formula & symmetry & theory & net moment [μB per atom] \\
\hline
SrCu$_3$O$_4$ & P4/mmm, No. 123 & r2SCAN & 0.00 \\